First-principles data

According to DFT-r2SCAN, a Ca atom occupying a Ga lattice site adjacent to a Li interstitial defect in monoclinic Ga2O3 (in its lowest form at each charge) (remark: not checked against measurements) has a lowest principal elastic dipole moment at charge 0 (positive sign: defect expands the lattice) of 12.4 eV, a second-largest principal component of the elastic dipole tensor for charge state 0 (positive if the defect expands the lattice) of 21.4 eV and a largest principal value of the elastic dipole tensor in charge state 0 (positive for lattice expansion) of 26.0 eV.
At the DFT-r2SCAN level, a N atom occupying an O lattice site adjacent to a Sr atom occupying a Zr lattice site in monoclinic O2Zr (charge +3, at a 3-fold site of O, C1 symmetry, local vibrational mode: the 2nd highest of 2, an asymmetric O-N-O stretch) (remark: its lab check passed, but had no case like this) shows a ν_harm(¹⁵N) − ν_harm(¹⁴N) for isotopic substitution of the defect N of -24.3 cm^-1 and a change in harmonic vibrational frequency on ¹⁸O labelling of one ¹⁶O lying 1.27 Å from the N of the defect of -21.6 cm^-1.
According to DFT-r2SCAN, interstitial Al at the Σ5 (310)[001] symmetric tilt grain boundary in rock-salt TiN (one solute atom per 0.57 nm²) (remark: not checked against measurements) has a ΔW_sep per solute atom (Rice-Wang), solute at the most stable site of either fracture surface, negative for embrittlement of -1.86 eV, a change in work of separation per unit area (solute at its most stable site on either fracture surface) of -0.53 J/m² and a solute segregation energy to the free surface of TiN, interstitial bulk reference, most favourable site on either fracture surface (negative favours segregation) of -8.47 eV.
At the HISS level, Hf on Al's site next to interstitial H in alpha-Al2O3 (R-3c) (net spin 1 μB at charge +1 and 0 μB at charge 0) (remark: one charge is never the lowest (negative U); such values missed their lab check) shows a classical (Franck-Condon) emission energy for radiative electron capture at charge +1 of 3.79 eV, an optical ionization energy (vertical) for electron detrapping from charge 0 of 7.56 eV, a vertical emission energy for radiative hole capture at charge state 0 of 1.88 eV and a vertical absorption energy for exciting a valence band electron to the defect at charge +1 of 5.66 eV.
According to one-shot HSE06 on r2SCAN+rVV10 orbitals and geometries, a self-supporting (101)-cut sheet of tetragonal anatase (I41/amd) TiO2 made up of 4 layers of cations (2×1 cell, with 1 × (3 O replaced by 2 N) on each face per 39 Å² cell) (remark: this method missed its lab check; the k-mesh can miss a band edge) has an ionization energy from the bulk VBM averaged over both surfaces of 7.48 eV.
According to LAK on r2SCAN geometries, Bi-doped InSb (F-43m, 4.5×10²⁰ cm⁻³, 3.12% of Sb sites substituted) (periodic array of neutral dopants, at the undoped r2SCAN+rVV10 lattice, no spin-orbit coupling) (remark: not checked against measurements) has a CB velocity ratio (doped/undoped, corrected for zone folding, at the EF expected for 1 e⁻ per dopant) of 1.01, a retained spectral weight (unfolded conduction band, at the level for 1 electron/dopant) of 99 %, a fraction of conduction-band weight on bismuth at the level one electron per dopant would fill to of 1.6 % and a pre-doping CB weight on the replaced atom at EF for 1 e⁻ per dopant of 1.5 %.
According to DFT-HSE06, a Sc atom occupying a Hf lattice site adjacent to a Sc atom occupying a Hf lattice site in polar orthorhombic HfO2 (Pca2_1, orthorhombic) (in its lowest form at each charge) (remark: the pair may not be bound; its two charges lie on unlike sites or axes; not checked against measurements) has a Fermi level above EV at which the stable charge state changes between 0 and -2, for a hydrostatic volume change of -1.5% of 1.320 eV, a Fermi level above EV at which the stable charge state changes between 0 and -2, for a hydrostatic volume change of +1.5% of 1.349 eV, an ε(0/-2) − E_VBM at -2% biaxial (001) strain of 1.336 eV, an ε(0/-2) − E_VBM at +2% biaxial (001) strain of 1.318 eV, a thermodynamic transition level ε(0/-2) relative to the valence band maximum, uniaxial stress along [100] giving -1% strain of 1.338 eV and a thermodynamic transition level ε(0/-2) relative to the valence band maximum, uniaxial stress along [100] giving +1% strain of 1.328 eV.
According to DFT-PBEsol, Pt diffusing along the (10-12)[1-210] STGB of hcp Ru (remark: the same calculation in r2SCAN missed its lab check) has a segregation energy from the Ru lattice interior, most stable bulk site as reference (negative = stable segregation) of -0.17 eV.
According to HSE06-D3(BJ)//r2SCAN+rVV10, the etch step (*N)2(*NH)SiF + HCl(g) → (*N)2SiClF···*NH2 (HCl adding across the Si-N back bond (to *NH)) on Si3N4 (amorphous, surface NH2: 4.3 nm⁻², surface NH: 4.3 nm⁻²) (at the Si that starts bonded to F at 1.61, N at 1.70, N at 1.78 and N at 1.82 Å, 1.16 nm² cell) (remark: not checked against measurements; its edge-sharing tetrahedra may be unusually reactive; one patch of a glass that a learned potential made; one site of one small amorphous model; other bonds change too; the surface is metastable, as it has a lower form) has an E_rxn (product minus isolated reactants) of -2.28 eV.
According to DFT-PBEsol, Co (P6_3/mmc, hexagonal) (in tension along [0001], other stresses relaxed) (remark: past the first instability in PBEsol) has a lateral strain ε_lat parallel to [2-1-10] at 12.5% axial extension of -1.9 %, a lateral strain ε_lat parallel to [2-1-10] at 15% axial extension of -2.2 %, a lateral strain ε_lat parallel to [2-1-10] at 17.5% axial extension of -2.4 %, a lateral strain ε_lat parallel to [2-1-10] at 20% axial extension of -2.7 %, a lateral strain ε_lat parallel to [2-1-10] at 22.5% axial extension of -2.9 % and a lateral strain ε_lat parallel to [2-1-10] at 25% axial extension of -3.1 %.
At the LAK with a full core hole on r2SCAN geometries level, an O atom (neighbours Ga at 1.87 Å (which has 5 O), Ga at 1.92 Å (3 O), Zn at 1.93 Å (4 O); 3.07 Å from the defect) at an O vacancy (charge 0; the missing O was bonded to 3 Ga; nearest metals Ga at 1.6 Å, Ga at 1.7 Å, Ga at 2.4 Å, Ga at 2.8 Å and Zn at 3.1 Å) in a-Ga-Zn-O (cation ratio Ga:Zn = 2:1) (remark: such values missed their lab check; a learned potential made the glass; includes a lasting rearrangement of the glass) shows an oxygen K-edge absorption threshold shift ΔE relative to the same atom in the absence of the defect of -0.43 eV and a ΔE_centroid (O K-edge XAS, relative to the same atom without the defect) of 0.08 eV.
At the DFT-HSE06 level, a Bi atom occupying a Sn lattice site in tetragonal rutile O2Sn (net spin 0 μB at charge +1 and 1 μB at charge 0) (remark: such values missed their lab check) shows an E_rel (q = +1, from the q = 0 geometry) of 0.96 eV, a dimensionless Huang–Rhys coupling constant S for the defect relaxing in charge state +1 from its charge 0 geometry of 15, an effective vibrational quantum ħΩ at charge +1 along the generalized coordinate Q between charge states +1 and 0 of 59 meV, an effective vibrational quantum ħΩ at charge 0 along the generalized coordinate Q between charge states +1 and 0 of 53 meV and an emission bandwidth at 0 K for hole capture by a center of charge 0 of 0.57 eV.
According to RPBE, a 3-atom Re cluster on bare tetragonal W2N(001), of the β-Mo2N type (lowest form found, including any reaction with the surface) (remark: the same calculation in r2SCAN+rVV10 missed its lab check; it reacts with the surface, and a lower structure may well be missing; the surface is metastable, as it has a lower form) has a cluster binding energy per atom vs. separated adatoms on the surface (positive = bound) of 0.05 eV, a per-atom energy with the bulk metal as zero of 0.56 eV and a mean adsorption energy per atom relative to free atoms (positive = exothermic) of 6.48 eV.
According to HISS + one-dimensional multiphonon theory with HSE06 coupling, a Zn atom occupying a Hf lattice site in HfO4Zr (Pc, monoclinic) (net spin 1 μB at charge -1 and 0 μB at charge -2) (remark: one charge is never the lowest (negative U); the host also self-traps holes; from an extrapolated curve; near or past the s-wave limit, so it only shows fast capture; such values missed their lab check badly, and real capture can be far faster) has a direct MPE hole capture cross section at 300 K (initial charge -2) of 9.1e-13 cm².
According to HSE06 (partly with r2SCAN force constants) + T-matrix and Boltzmann transport, a F atom occupying an O lattice site in GaInO4Zn (R3m, rhombohedral) (ordered model, (1 Ga + 3 Zn)-coordinated O site, charge +1, no free-carrier scattering, 1e20 defects/cm³) (remark: the same calculation in r2SCAN missed its lab check on dopants that give free carriers; the defect's scattering is probably a little low; the real, disordered material conducts heat much less well) has a mode-averaged phonon-defect scattering rate at ν = 0.5 THz of 0.011 ns⁻¹ and a mode-averaged phonon-defect scattering rate at ν = 1 THz of 0.28 ns⁻¹.
According to harmonic transition-state theory on r2SCAN+rVV10//rev-vdW-DF2, the reaction Mo(N(CH3)2)4* → Mo(CH3NCH2)(N(CH3)2)3* + H* on Si-terminated tetragonal MoSi2(112) precovered with 4.8 I per nm² (1.65 nm² cell) (remark: the same calculation in rev-vdW-DF2 missed its lab check on clean surfaces' barriers; the layer rearranges into a higher form than its reference, and a lower one may exist; any barrier to entering the layer is left out; may be too fast, as any rise to the separated fragments isn't counted) has a log10 of the unblocked reaction probability per gas-surface encounter at 300 °C (no blocking by the layer) of -1.2.
According to HSE06 on r2SCAN geometries, an In atom (bonded to 4 O; 3.92 Å from the defect) at an O vacancy holding one H (charge +1; as H on metal; the missing O was bonded to 3 In; nearest metals In at 1.9 Å, In at 2.3 Å, In at 2.6 Å, Zn at 3.3 Å and Zn at 3.3 Å) in a-In-Zn-O (cation ratio In:Zn = 1:1) (remark: such values missed their lab check, which had only other elements; a learned potential made the glass; includes a lasting rearrangement of the glass) has a quadrupole coupling constant C_Q of ¹¹⁵In of 383 MHz.
At the binary-encounter-Bethe (BEB) theory on G0W0 levels//ωB97X-D3(BJ) level, gaseous Sn(allyl) (name: (allyl)tin) (remark: not checked against measurements) shows a ⟨σ_ion v⟩ for Maxwellian electrons at kT_e = 2 eV of 1.7e-15 m³/s, a ⟨σ_ion v⟩ for Maxwellian electrons at kT_e = 3 eV of 8.1e-15 m³/s, a ⟨σ_ion v⟩ for Maxwellian electrons at kT_e = 5 eV of 3.4e-14 m³/s and a ⟨σ_ion v⟩ for Maxwellian electrons at kT_e = 10 eV of 1.3e-13 m³/s.
At the HISS level, an aluminum–nitrogen divacancy in 2H-AlN (net spin 0 μB at charge 0 and 1 μB at charge -1) (remark: a lower electronic state was found; such barriers missed their lab check, and real ones can be far lower) shows a height of the crossing point above the initial-state minimum in the configuration coordinate diagram, electron capture at q = 0 of 1.32 eV and a ΔEb for e⁻ capture (Marcus), initial charge state 0 of 0.87 eV.
According to G0W0@ωB97X-D3(BJ)//ωB97X-D3(BJ), gaseous Ir(acac)(C4H6) (name: (acetylacetonato)(butadiene)iridium) (remark: not checked against measurements) has a BE of occupied level 19 (levels counted from the highest, degeneracies grouped) of 16.9 eV, a BE of occupied level 20 (levels counted from the highest, degeneracies grouped) of 17.7 eV, a BE of occupied level 21 (levels counted from the highest, degeneracies grouped) of 17.8 eV, a BE of occupied level 22 (levels counted from the highest, degeneracies grouped) of 19.3 eV, a BE of occupied level 23 (levels counted from the highest, degeneracies grouped) of 20.5 eV and a BE of occupied level 24 (levels counted from the highest, degeneracies grouped) of 22.8 eV.
According to B3LYP-D4/C-PCM, the second transition state (TS2) in the mechanism by which HCl cleaves the Al–O bond of Al(OH)2(H2O)-OAl(OH)2(H2O) (a cluster representing Al2O3) in water (3 further explicit waters, etchant at 1 mol/L, its parts already together, a path on which the metal first binds the new group; at this point: Al-O breaks) (remark: the vibrations don't confirm a saddle) has a modulus of the imaginary frequency ωi of 27 cm^-1.
At the r2SCAN+rVV10//rev-vdW-DF2 level, the dissociation of adsorbed CH3CH2OH into adsorbed CH2CH2OH and H on the Rh(111) surface precovered with 1.9 MeCp ligands per nm² (1.57 nm² cell) (remark: not checked against measurements; the slab's lower magnetic state isn't used) shows a ΔE_rxn (species adsorbed separately) of -0.10 eV.
According to LDA on r2SCAN+rVV10 geometries, a shorted parallel-plate capacitor made of (0001)-oriented WZ Al0.67Sc0.33N and (111)-oriented, titanium-terminated TiN electrodes (8 cation planes thick, ordered alloy with zigzag chains of the rarer cation, rock-salt TiN strained to fit the film, abrupt single-domain model, with W in place of the metal of the electrode's first plane at its top interface, at the bottom electrode) (remark: the same calculation in r2SCAN+rVV10 missed its lab check; the electrode is strained by up to 5.6%; an electrode reconstructed; includes any change in the interface's bonding) has a ΔφBn on switching P from pointing toward the electrode to pointing away from it of -0.89 eV.
According to DFT-r2SCAN, a Zn atom (bonded to 4 O; 3.95 Å from the defect) at an O vacancy holding one H (charge +1; as H on metal; the missing O was bonded to 3 In; nearest metals In at 2.1 Å, In at 2.2 Å, In at 2.6 Å, Ga at 2.7 Å and Ga at 3.2 Å) in amorphous mixed oxide of indium, gallium and zinc in the atomic proportions 2:1:3 (remark: such values missed their lab check; a learned potential made the glass) has a nuclear quadrupole coupling constant C_Q of ⁶⁷Zn of 12.5 MHz and an asymmetry parameter η of the electric field gradient tensor of 0.36.